Simulation summary

A neutral vacancy on the Ti sublattice (v_Ti) (next to 4 C and 2 N) in tetragonal VTi3C2N2 (P4/mmm, No. 123) (supercell size: 32 atoms) was studied in PBEsol+DMFT, where its largest lasting moment of a d shell in the paramagnet equals 0.220 μB and its largest instantaneous moment of a d shell equals 1.743 μB.
Within TM, the (11-20) surface of HfZr2NbN4 (R3m) (6.4 Å film) (remark: doubtful: it includes the strain energy of another functional's geometry) is found to have a surface energy of 2.94 J/m².
A neutral Ge-on-Zn antisite in Au4ZnGe (Fddd) (36-atom cell, from the pure elements) was studied in DFT-PBEsol, where its formation energy equals 0.42 eV.
A Pt-on-Rh substitution (Pt_Rh) in cubic Cu4RhTa (F-43m, No. 216) (1-in-4 replacement) was studied in DFT-PBEsol, where its density of states within about 0.4 eV of the Fermi level equals 0.428 states/eV per atom.